{"compound": "Au3InGaSb", "space_group": "P21/m", "system": "(100) surface, 7.7 Å film", "method": "HSE06 hybrid DFT", "theoretical band gap [eV]": 0.00}
{"compound": "orthorhombic ZnRh₂Y₂ (010)", "space_group": "Immm, No. 71", "system": "slab thickness = 8.7 Å", "method": "HSE06 hybrid DFT", "theoretical band gap [eV]": 0.00}